HgSO4 (C2/c) / DFT (r2SCAN) / electronic permittivity by r2SCAN 3.17
Cs2Si2S5 (#121) / DFT (r2SCAN) / electronic permittivity by r2SCAN 3.51